DFT results

formula; symmetry; system; functional; remark; E_f [eV]
LiNbSO; Pmm2; neutral Li vacancy, 32-atom cell, from the pure elements; PBE; -; 1.25
trigonal ordered Si0.0625Ge0.9375; P3m1; V_Ge (q = 0) center (site 12 of 15), 48-atom cell, Ge-rich growth conditions; LAK; doubtful: it includes the strain energy of another functional's geometry; 2.73
orthorhombic ordered Ge0.5Si0.5O2; Cmmm; V_O (q = 0) center (next to 2 Ge and 1 Si), vs. pure elements, 24 atoms/cell; r2SCAN; -; 5.16
monoclinic PdSeS; P2_1/c; S_Se (q = 0) center, vs. pure elements, 24 atoms/cell; PET-OMat-S (machine-learned potential); doubtful: it includes the strain energy of another functional's geometry; -0.08
orthorhombic ordered Zr0.5Ti0.5O2; Pmc2_1; V_O (q = 0) center (next to 2 Ti and 1 Zr), vs. pure elements, 24 atoms/cell; PBE; doubtful: it includes the strain energy of another functional's geometry; 5.37
trigonal Ga3Al3PSb5; P3m1; V_Sb (q = 0) center (site 1 of 5), vs. pure elements, 36 atoms/cell; LDA; doubtful; 2.76
orthorhombic ordered W0.75Mo0.25S2; Pmm2; S_W (q = 0) center (site 2 of 3), vs. pure elements, 24 atoms/cell; optB88-vdW; doubtful: it includes the strain energy of another functional's geometry; 5.98
rhombohedral NaLaOSe; R3m; V_Na (q = 0) center, vs. pure elements, 28 atoms/cell; PBE; -; 2.22
monoclinic ScGa2AlO6; Cm; V_Ga (q = 0) center (site 2 of 2), vs. pure elements, 30 atoms/cell; r2SCAN; doubtful: it includes the strain energy of another functional's geometry; 9.23
orthorhombic BAlPSb; Pmm2; V_Al (q = 0) center, vs. pure elements, 32 atoms/cell; PET-OMAD-S (machine-learned potential); -; -0.71
rhombohedral silver tin diselenide; R-3m; Se_Sn (q = 0) center, vs. pure elements, 28 atoms/cell; PET-OMAD-S (machine-learned potential); -; 1.38
trigonal CuZnO2; P3m1; V_O (q = 0) center (next to 3 Cu and 1 Zn), vs. pure elements, 36 atoms/cell; PBEsol; doubtful: it includes the strain energy of another functional's geometry; 2.27
rhombohedral ordered Na0.5Li0.5TaO3; R3; Ta_Li (q = 0) center, vs. pure elements, 40 atoms/cell; PBE; -; 4.12
rutile rhodium dioxide; -; V_O (q = 0) center, 24-atom cell, O-rich growth conditions; r2SCAN; -; 3.16
trigonal Ga6P2As3Sb; P3m1; As_P (q = 0) center (site 1 of 2), vs. pure elements, 36 atoms/cell; PBEsol; -; 0.09
MnCr2S4; Fd-3m; neutral S interstitial, 28-atom cell, from the pure elements; PBE; doubtful: it includes the strain energy of another functional's geometry; 2.18
trigonal GaAl2Sb3; P3m1; V_Sb (q = 0) center (next to 4 Al), vs. pure elements, 24 atoms/cell; PBE; -; 3.22
In3GaSe4; P3m1; neutral Ga vacancy, 32-atom cell, from the pure elements; SevenNet-0 (machine-learned potential); doubtful: it includes the strain energy of another functional's geometry; 1.25
RbWN2F; P4/mmm; neutral Rb vacancy, 30-atom cell, from the pure elements; PBEsol; doubtful: it includes the strain energy of another functional's geometry; 2.87
SiC3; R3m; neutral C-on-Si antisite, under -0.75% of biaxial strain in the (0001) plane ({111} on the underlying cubic axes), 28-atom cell, Si-rich; PBEsol; -; -0.53
monoclinic LaYNb2O8; C2; V_Nb (q = 0) center (site 2 of 2), vs. pure elements, 24 atoms/cell; r2SCAN; -; 13.88
Li2Be2GeS; P4mm; neutral Be-on-Ge antisite, 24-atom cell, from the pure elements; PBE+D3(BJ); doubtful: it includes the strain energy of another functional's geometry; 2.31
tetragonal ordered Ge0.5Si0.5S2; I-4; Si_i (q = 0) center, vs. pure elements, 30 atoms/cell; vdW-DF-cx; doubtful: it includes the strain energy of another functional's geometry; 1.61
orthorhombic lithium iron(II) chloride; Cmmm; Cl_Li (q = 0) center, vs. pure elements, 28 atoms/cell; MACE-MPA-0 (machine-learned potential); -; 3.71
orthorhombic ordered LiCl0.75Br0.25; Cmmm; Cl_Li (q = 0) center (next to 1 Br and 5 Cl), vs. pure elements, 32 atoms/cell; PBE; -; 4.50
Sc3In3AlN7; Cm; neutral N vacancy (next to 2 Al, 3 In and 1 Sc), 28-atom cell, from the pure elements; r2SCAN; doubtful: it includes the strain energy of another functional's geometry; 2.97
W2Ta3; Fmmm; neutral Ta-on-W antisite, 35-atom cell, Ta-rich; PBEsol; -; -0.09
Tl5RbCl5Br; Pmmm; neutral Br-on-Cl antisite (site 1 of 3), 24-atom cell, from the pure elements; RPBE; doubtful: it includes the strain energy of another functional's geometry; 0.30
monoclinic magnesium titanate; C2/m; V_O (q = 0) center (5-fold site), vs. pure elements, 30 atoms/cell; LDA; doubtful: it includes the strain energy of another functional's geometry; 6.49
trigonal Ge2Si3C3Sn2; P3m1; Si_Ge (q = 0) center (3-fold site), vs. pure elements, 30 atoms/cell; r2SCAN+rVV10; doubtful: it includes the strain energy of another functional's geometry; -0.18
rhombohedral ordered Zr0.5Ti0.5N; R-3m; V_Zr (q = 0) center, vs. pure elements, 32 atoms/cell; r2SCAN; doubtful: it includes the strain energy of another functional's geometry; 2.33
trigonal ordered Mg0.5Cd0.25Zn0.25O; P3m1; V_O (q = 0) center (next to 3 Cd and 1 Mg), vs. pure elements, 32 atoms/cell; PBE; -; 2.08